Computed values

r²SCAN+U and HSE06 run on Sr8V6O19 in C2 finished: elastic constant C46 = -2.3 GPa